DFT results

crystal  case  functional  remark  monolayer thickness (top atom of the uncoated surface to top atom of the molecules, excluding H) [angstrom]
clean α-Al₂O₃(11̄02) surface  ordered monolayer of the amine C4H11N (R-NH2 → RNH2*, R = butyl), areal density 4.11 nm⁻², 1-molecule supercell  rev-vdW-DF2  this kind of calculation missed its lab check  5.2